Computed values

At the PW91 level, LaSb5O12 (No. 166) (biaxially strained by +2.4% in the (0001) plane) (remark: doubtful) shows an electron band mass of 1.07 m_e.